Simulation summary

When unstrained BN (hexagonal, P63/mmc) is measured, the band gap is 5.9 eV. When BN (No. 42) ((010) biaxial strain, ε = +1.2%) is calculated with HSE06@PBE, the calculated band gap is 4.6 eV.
When GaAlN₂ (No. 166) (at 12 gigapascals) is calculated with PBEsol, the lattice constant a is 2.883 Å, the lattice constant c is 14.12 Å, the density is 6.113 g/cm³, the mean distance to the nearest neighbour is 2.025 Å, the shortest distance from Ga to its first shell of neighbours is 2.067 Å and the longest distance from Ga to its first shell of neighbours is 2.067 Å.